Calculated properties

ZrWGeS6 (P3m1, No. 156) by rVV10 -> density of states within about 0.2 eV of the Fermi level 0.240 states/eV per atom, shear modulus (Hill average) 27.16 GPa, Young's modulus (Hill average) 67.44 GPa, elastic constant C11 140.0 GPa, elastic constant C12 35.56 GPa, elastic constant C13 13.67 GPa
MgY3C (Pm-3m, No. 221), uniaxial [110] strain of +2% by DFT (PBEsol) -> density of states within about 0.2 eV of the Fermi level 1.361 states/eV per atom, energy relative to the unstrained cell 2.353 meV/atom, uniaxial stress, positive in tension 1.766 GPa
La2Pt4ZnAg3 (C222, No. 21), biaxial ε_∥ = -1%, (100) plane by optB86b-vdW -> density of states within about 0.2 eV of the Fermi level 0.382 states/eV per atom
LuRhPtAu (Pmmm, No. 47), in the unit cell of ScRhPtAu by SCAN+rVV10 -> density of states within about 0.2 eV of the Fermi level 0.672 states/eV per atom, mean Fermi velocity 3.752 10⁵ m/s
Zr2N (I4_1/amd, No. 141) by hybrid DFT (HSE06) -> density of states within about 0.2 eV of the Fermi level 0.304 states/eV per atom
CoSi (Pnma), +2.4% biaxial strain in the (001) plane by SG4 -> density of states within about 0.2 eV of the Fermi level 0.729 states/eV per atom, energy relative to the unstrained cell 13.76 meV/atom, mean in-plane stress, positive in tension 7.877 GPa
CaPt3Cu2 (P6/mmm) by HSE12s+SOC (remark: doubtful) -> density of states within about 0.2 eV of the Fermi level 0.274 states/eV per atom
TaW4 (R-3m, No. 166), ε_biax = +2% in the (11-20) plane, all other strains zero by r2SCAN+SOC -> density of states within about 0.2 eV of the Fermi level 0.355 states/eV per atom, energy relative to the unstrained cell 25.78 meV/atom, mean in-plane stress, positive in tension 12.23 GPa
Hf2SnSb3 (P-4m2, No. 115), biaxial ε_∥ = +1.5%, (100) plane by HISS -> density of states within about 0.2 eV of the Fermi level 0.311 states/eV per atom, energy relative to the unstrained cell 5.474 meV/atom, mean in-plane stress, positive in tension 2.372 GPa
NiP (nickel monophosphide) (Cmcm, No. 63), in the unit cell of MoP by DFT (r2SCAN) -> density of states within about 0.2 eV of the Fermi level 0.482 states/eV per atom, mean Fermi velocity 5.230 10⁵ m/s
TaNb2Pd3 (P4/mmm, No. 123) by hybrid DFT (HSE06) -> density of states within about 0.2 eV of the Fermi level 0.631 states/eV per atom
NbCu2 (Immm, No. 71), in the unit cell of NbPd2 by DFT (r2SCAN) -> density of states within about 0.2 eV of the Fermi level 0.672 states/eV per atom, mean Fermi velocity 3.627 10⁵ m/s, Drude plasma energy (mean over directions) 4.734 eV, resistivity times mean free path, ρλ (mean over directions) 11.36 10⁻¹⁶ Ω m²